Crystal & Symmetry & System & Theory & Work function [eV] \\
\hline
CuAl$_5$ & - & (110)-oriented film, film thickness ~9 Å, {111}-oriented with respect to the parent cubic axes, In in place of the outermost Al & LDA & 4.19 \\
CaLa2Zn & Immm & (010) surface, 10.8 Å film & r²SCAN+D3(BJ) & 2.79 \\
ZrTi$_6$Sb$_6$(10$\bar{1}$1) slab & No. 191 & t$_{film}$ = 8.6 Å & HSE06 & 4.08 \\
Ni$_3$Sn(100) slab & No. 139 & t$_{film}$ = 7.5 Å & r²SCAN & 4.66 \\
InSn$_2$ & - & (001)-oriented film, roughly 7 Å in thickness, outermost Sn sites occupied by Pb & sX-LDA & 3.81 \\
YZrPSe(11$\bar{2}$0) slab & No. 160 & t$_{film}$ = 5.7 Å & LDA & 3.65 \\
V$_3$AgS$_6$(11$\bar{2}$0) slab & No. 148 & t$_{film}$ = 10.9 Å & rMS-RPBEl & 5.50 \\
TiTaNbRh(110) slab & No. 216 & t$_{film}$ = 8.9 Å & r²SCAN & 4.39 \\
TiNiSi$_2$ & - & (100)-oriented film, ≈11-Å-thick layer, indices in the ordered crystal's lattice basis & TM & 4.50 \\
ZrIn$_2$ & - & (001)-oriented film, film thickness ~14 Å & LDA & 4.10 \\
LaAg$_2$Al$_2$(100) slab & No. 129 & t$_{film}$ = 13.2 Å & PBEsol & 3.87 \\
VCoAs & Pnma & (001) surface, 3.4 Å film & LDA & 4.27 \\